Calculated properties

[HSE06 on r2SCAN geometries] aluminum nitride in P63mc, Bi substituting for N at an IDB*-type inversion domain boundary on (10-10), charge 0 (remark: not checked against measurements): segregation energy (on the site nearest the fault plane, negative if bound) = 0.216 eV, segregation energy (on the lowest site near the fault, negative if bound) = -0.062 eV
[rev-vdW-DF2] Si substituting for one Al atom in the outermost atomic layer of Al-terminated NiAl(100) (remark: this method missed its lab check on pure metals): segregation energy (from the like site 5.7 Å deep, negative if this site is favored) = -0.07 eV
[DFT-r2SCAN] zinc selenide in F-43m, P substituting for Se at an intrinsic stacking fault (ISF) on (111), charge -1 (remark: not checked against measurements): segregation energy (on the site nearest the fault plane, negative if bound, from the side of the polar fault on which the guest's energy is lower) = 0.029 eV, segregation energy (on the lowest site near the fault, negative if bound, from the side of the polar fault on which the guest's energy is lower) = 0.006 eV
[PBEsol on r2SCAN geometries] ruthenium in P63/mmc, Hf solute atom at an Ru lattice site near the I2 SF on (0001) (remark: not checked against measurements): segregation energy (on the site nearest the fault plane, negative if bound) = -0.550 eV
[RPBE on r2SCAN geometries] copper in Fm-3m, La_Cu at the unstable stacking fault along the 1/2[1-10] slip path on (110) (remark: not checked against measurements; the reference site may not be converged): segregation energy (on the site nearest the fault plane, negative if bound) = -0.872 eV
[DFT-r2SCAN] cadmium sulfide in P63mc, Mg solute atom at an Cd lattice site near the I2 SF on (0001), charge 0 (remark: not checked against measurements): segregation energy (on the site nearest the fault plane, negative if bound) = 0.008 eV, segregation energy (on the lowest site near the fault, negative if bound) = 0.002 eV, change in the fault energy per 1% of sites (estimated for a dilute random solution) = 0.1 mJ/m²
[DFT-r2SCAN] niobium in Im-3m, V replacing Nb at the coherent twin interface with (112) twin plane, after sliding sideways from the ideal structure (remark: not checked against measurements; the reference site may not be converged): segregation energy (on the site nearest the fault plane, negative if bound) = -0.011 eV
[HSE06 on r2SCAN geometries] aluminum arsenide in F-43m, Cd substituting for Al at an intrinsic stacking fault (ISF) on (111), charge -1 (remark: not checked against measurements): segregation energy (on the site nearest the fault plane, negative if bound, from the side of the polar fault on which the guest's energy is lower) = -0.001 eV, segregation energy (on the lowest site near the fault, negative if bound, from the side of the polar fault on which the guest's energy is lower) = -0.019 eV